Calculated properties

## Cd4MnSe2Te3 (Imm2)
HSE06 results
remark: not the ground state
net magnetization: 0.5 μ_B/atom